| Compound | Space group | System | Functional | Remark | Result |
|---|---|---|---|---|---|
| 2-atom Pt cluster on TiN(111) capped by 1 ML NH occupying the N sites of the following layer | - | most stable configuration found, no reaction with the surface | GGA-PBEsol | the same calculation in r2SCAN+rVV10 missed its lab check; rests on an intact structure that is metastable against reacting with the surface; an idealized termination | binding energy per atom against isolated adatoms (positive if bound) 0.66 eV; energy to detach one atom as an isolated adatom 1.33 eV; energy per atom relative to the bulk metal 3.10 eV |
| amorphous Si3N4 with 4.3 NH2 and 4.3 NH per nm² | - | reaction N-H* + Hf(OtBu)4 → N-Hf(OtBu)3* + tBuOH (Hf(OtBu)4 = tetrakis(tert-butoxo)hafnium) at a full inhibitor layer of acetylacetone (enol) (bound by Hacac + NH2* → C5H7O2* + NH3; 3.4 per nm²), less one molecule per cell,, 1.16 nm² cell | rev-vdW-DF2//r²SCAN+rVV10 | not checked against measurements; a higher saddle may lie on the way; its edge-sharing tetrahedra may be unusually reactive; one patch of a glass that a learned potential made; the slab has a lower form | transition-state energy (relative to the separated reactants) 2.96 eV; shift of the transition-state energy by the inhibitor (inhibited less uninhibited surface, each at its best site) 3.60 eV |
| the gas-phase dissociative electron attachment e⁻ + MoOF4 → MoF4 + O⁻ | - | - | CCSD(T)//ωB97X-D3(BJ) | not checked against measurements; some of this molecule's thresholds have a large triples correction | thermochemical threshold energy at 0 K 4.62 eV |
| magnesium monoxide (MgO) | - | Pt on the Mg site (PtMg), ground-state configuration in each charge state | HSE | the supercell may bias an open shell's anisotropy; not checked against measurements | lowest principal value of the elastic dipole (positive if it expands the crystal) (charge +1, Fermi level at the valence band top) 2.6 eV; middle principal value of the elastic dipole (positive if it expands the crystal) (charge +1, Fermi level at the valence band top) 2.6 eV; highest principal value of the elastic dipole (positive if it expands the crystal) (charge +1, Fermi level at the valence band top) 10.5 eV |
| reaction Ru(CH3)(Cp)* → Ru(Cp)* + CH3* on Ru(0001) | - | - | harmonic transition-state theory on rev-vdW-DF2 | this method missed its lab check on barriers; no saddle, as the path falls straight to the products | log10 of the forward rate constant in s⁻¹ (200 °C) 8.1; log10 of the forward rate constant in s⁻¹ (300 °C) 8.8; log10 of the forward rate constant in s⁻¹ (400 °C) 9.2; log10 of the backward rate constant in s⁻¹ (300 °C, per site at unit coverages) 4.7 |
| the gas-phase ion-pair formation e⁻ + MoHF4 → MoF4⁺ + H⁻ + e⁻ | - | - | r²SCAN-D4//ωB97X-D3(BJ) | not checked against measurements | thermochemical threshold energy at 0 K 10.45 eV |
| Ru$_{2}$YSi$_{2}$ | I4/mmm | r2SCAN-optimized geometry | HSE | - | product ρλ of resistivity and mean free path (constant mean free path, along a) 17.1 ×10⁻¹⁶ Ω m²; product ρλ of resistivity and mean free path (constant mean free path, along c) 10.2 ×10⁻¹⁶ Ω m²; product ρλ of resistivity and mean free path (constant mean free path, from the conductivity's mean over directions) 14.0 ×10⁻¹⁶ Ω m² |
| monoclinic HfO2 | P21/c | C on O's site next to Lu on Hf's site, charge 0, at a 3-fold site of O, C1 symmetry, local vibrational mode: the only one | RPBE at r²SCAN's lattice | its lab check passed, but had no case like this | harmonic wavenumber 872 cm-1 |
| zinc monoxide (ZnO) | - | Co on the Zn site (CoZn), ground-state configuration in each charge state | HSE | not checked against measurements | change in formation energy at a hydrostatic volume change of -1.5% (charge 0) 3 meV; change in formation energy at a hydrostatic volume change of +1.5% (charge 0) -3 meV; change in formation energy at -2% biaxial strain in the (001) plane (charge 0) 5 meV; change in formation energy at +2% biaxial strain in the (001) plane (charge 0) -8 meV; change in formation energy at -1% strain under uniaxial stress along [100] in the most favourable orientation (charge 0) 1 meV; change in formation energy at +1% strain under uniaxial stress along [100] in the most favourable orientation (charge 0) -1 meV |
| OH-terminated α-cristobalite SiO$_{2}$(101) with 4.9 OH nm⁻² as single silanols | - | reaction O-H* + InCl3 → O-InCl2* + HCl (first ligand exchange), 1.63 nm² surface cell | RPBE//r²SCAN+rVV10 | r2SCAN+rVV10 missed its lab check on barriers | activation barrier (from the adsorbed state) 0.99 eV; transition-state energy (relative to the separated reactants) 0.49 eV; reverse barrier (from the adsorbed products) 0.12 eV; overall barrier (largest rise from any state to a later one, desorption included) 0.99 eV |
| InGaZnO4 | P2/m | Hf on In's site next to Zn on Ga's site, with its cations ordered, in its lowest form at each charge | DD-r²SCAN | not checked against measurements | lowest principal value of the elastic dipole (positive if it expands the crystal) (charge 0) 1.2 eV; middle principal value of the elastic dipole (positive if it expands the crystal) (charge 0) 2.4 eV; highest principal value of the elastic dipole (positive if it expands the crystal) (charge 0) 3.1 eV |
| CH$_{3}$NHCH* -> CH$_{3}$NHC* + H* on RhSi(011) with the MnP structure, Si-terminated, in the b < a < c setting | - | - | rev-vdW-DF2 | not checked against measurements | reaction energy (each species adsorbed separately) 0.54 eV |
| monoclinic ZrO2 | P21/c | vacancy on O's site, threefold O site, charge +2, no free-carrier scattering, averaged over directions | PBEsol (partly with r²SCAN force constants) + T-matrix and Boltzmann transport | the same calculation in r2SCAN missed its lab check on dopants that give free carriers; the defect's scattering is probably a little low; the host's anharmonic force constants fit less well than usual; a lower structure may have been missed; this charge state may not be the stable one | lattice thermal conductivity at 300 K (1e17 defects/cm³) 10.7 W/(m K); lattice thermal conductivity at 300 K (1e18 defects/cm³) 10.7 W/(m K); lattice thermal conductivity at 300 K (1e19 defects/cm³) 10.5 W/(m K); lattice thermal conductivity at 300 K (1e20 defects/cm³) 9.07 W/(m K); lattice thermal conductivity at 300 K (1e21 defects/cm³) 5.28 W/(m K) |
| the gas-phase dissociative electron attachment e⁻ + FeCp(SiH3)(CO) → Fe(SiH3)(CO) + Cp⁻ | - | - | r²SCAN-D4//ωB97X-D3(BJ) | not checked against measurements | thermochemical threshold energy at 0 K 1.79 eV |
| Mo(110) with 0.9 F/nm² on the terrace | - | etch step *Mo + *F → MoF(g) (the Mo is an adatom, and takes F from the terrace), surface unit cell of 1.12 nm² | r²SCAN+rVV10 | not checked against measurements; the open-shell product is less sure | reaction energy (to the separated products) 5.04 eV; desorption energy of the gaseous product 4.85 eV; desorption energy of the gaseous product (from its lowest adsorbed form found) 5.16 eV |
| antiparallel bilayer of PtSe2 on GaSe midway between AbbA BaC and AbbA CbA stacking | - | stacking notation starts at the bottom, capitals mark anions, common in-plane lattice imposed on the layers | rev-vdW-DF2 | not checked against measurements; sensitive to the choice of valence shells | energy relative to AbbA BaC stacking 13.44 meV per unit cell; interlayer spacing between the facing atomic planes 3.200 Å |
| the gas-phase dissociation GeF2(NH2)2⁻ → GeF2(NH2) + NH2⁻ | - | - | ωB97M-V//ωB97X-D3(BJ) | not checked against measurements | dissociation energy at 0 K 3.30 eV |
| p(2×2) asymmetric-dimer phase of clean Si$_{0.5}$Ge$_{0.5}$(100) | - | surface Si atom (bonded to 2 Si and Ge; 0.9 Å below the surface's top heavy atom) | r²SCAN on r²SCAN+rVV10 geometries | one random arrangement of the alloy | Bader charge of Si (ground state) -0.14 e |
| dissociation of adsorbed O$_{2}$ into 2 O adatoms on Rh(111) at an acetylacetonate coverage of 1.9 nm⁻² | - | 1.57 nm² cell, acac: acetylacetonate | rev-vdW-DF2 | this method missed its lab check on clean surfaces' barriers | activation barrier from the adsorbed reactant 0.08 eV; reverse activation barrier from the separately adsorbed products 2.62 eV |
| isolated Mo adatom on W(110) whose top layer contains Pd at a fraction of 1/4 | - | - | transition-state theory on RPBE with r²SCAN+rVV10's prefactor | not checked against measurements; the added element's arrangement is assumed | rate per path of hopping in the easiest direction (25 °C) 6.7e-11 s⁻¹; rate per path of hopping in the easiest direction (100 °C) 2.5e-06 s⁻¹; rate per path of hopping in the easiest direction (250 °C) 0.39 s⁻¹; rate per path of hopping in the easiest direction (400 °C) 300 s⁻¹ |
| zinc-blende InP | F-43m | Au on In's site, neutral, 2 unpaired electrons | GGA-PBEsol | from a small supercell, whose images affect the defect strongly | distance from Au to P (the 4 nearest P) 2.42 Å |
| lone Ru adatom on two epitaxial Co monolayers strained to the in-plane lattice of the underlying Cu(111) | - | - | RPBE | the same calculation in r2SCAN+rVV10 missed its lab check on metal adatoms; the added element's arrangement is assumed | adsorption energy from the free atom (negative if bound) -4.241 eV |
| alpha-quartz GeO2 | P3121 | F on O's site, charge +1, atom: Ge with 3 O at 1.71 to 1.72 Å and 1 F at 1.92 Å, 1.9 Å from the defect | r²SCAN | - | Bader charge of Ge (ground state) 2.51 e; change in the Bader charge of Ge (from the perfect crystal) -0.01 e |
| BSG (Si$_{30}$B$_{8}$O$_{72}$, B:Si = 4:15) | - | reaction B-O + HF → B-F + H-O of one molecule with one B-O bond, local environment of one typical 1.36 Å bond: 3 O around the attacked B, 1 B and 1 Si around the departing O, with a 143° bond angle at the latter | r²SCAN+rVV10 | barely checked against measurements; the glass is a bond-switching model; probably about 0.2 eV too low, to judge by coupled cluster on molecules | transition-state energy (relative to the free gas and the empty glass) 0.64 eV; activation barrier (from the molecule's lowest state beside the bond) 1.07 eV |